Computed values

crystal  space group  system  functional  result
Sn₃Ge₅  Cm, no. 8  +2% biaxial strain in the (001) plane  r2SCAN meta-GGA  lowest zone-center optical phonon frequency (negative if imaginary) 45.20 cm⁻¹
NiAlP  F-43m  -  HSE06 hybrid DFT  lowest zone-center optical phonon frequency (negative if imaginary) 266.7 cm⁻¹
Hf₃ZrMo₆Cr₂  R3m, no. 160  -  r2SCAN meta-GGA  lowest zone-center optical phonon frequency (negative if imaginary) 91.90 cm⁻¹
TiPtCu₄  F4̄3m, no. 216  -  EAM (force field)  lowest zone-center optical phonon frequency (negative if imaginary) 51.52 cm⁻¹
CsLiSe  P4/nmm  -  rev-vdW-DF2  lowest zone-center optical phonon frequency (negative if imaginary) 57.26 cm⁻¹
RbIrS2  P-3m1  on the lattice of KIrS2  DFT (PBEsol)  lowest zone-center optical phonon frequency (negative if imaginary) 81.40 cm⁻¹; ⟨ε∞⟩ 8.959; static refractive index n(0) averaged over directions 2.993
KAlC2O6  R-3  -  r2SCAN meta-GGA  lowest zone-center optical phonon frequency (negative if imaginary) 131.2 cm⁻¹; direction-averaged lattice contribution to the thermal conductivity at 300 K 5.507 W/mK; κph(300 K) perpendicular to the c axis 7.359 W/mK; lattice thermal conductivity κL along c at 300 K 1.802 W/mK; average κL at 300 K (isotopically pure) 5.536 W/mK
ScPdP  F4̄3m, no. 216  -  DFT (PBEsol)  lowest zone-center optical phonon frequency (negative if imaginary) 227.8 cm⁻¹; birefringence (ne − no) 0.000
MgHgO₂  R3̄m, no. 166  -  SevenNet-0 (machine-learned potential)  lowest zone-center optical phonon frequency (negative if imaginary) 112.3 cm⁻¹
NaSrP  P4/nmm  -  PET-OMat-S (machine-learned potential)  lowest zone-center optical phonon frequency (negative if imaginary) 54.37 cm⁻¹
8H-zinc monosulfide  -  -3.6% biaxial strain in the (10-10) plane  HSE06 hybrid DFT  lowest zone-center optical phonon frequency (negative if imaginary) 31.40 cm⁻¹
WSnS2Se2  P-6m2  -  rVV10  lowest zone-center optical phonon frequency (negative if imaginary) 10.05 cm⁻¹
2H-metallic silver  -  -2% biaxial strain in the (11-20) plane  r2SCAN meta-GGA  lowest zone-center optical phonon frequency (negative if imaginary) 65.27 cm⁻¹
AgAlSiO₄  I4̄, no. 82  -  MACE-MPA-0 (machine-learned potential)  lowest zone-center optical phonon frequency (negative if imaginary) 55.61 cm⁻¹
CrMo₄  R3̄m, no. 166  -  PET-OMat-S (machine-learned potential)  lowest zone-center optical phonon frequency (negative if imaginary) 196.6 cm⁻¹
Cd₅SeTe₄  R3m, no. 160  -  PET-OMat-S (machine-learned potential)  lowest zone-center optical phonon frequency (negative if imaginary) 21.13 cm⁻¹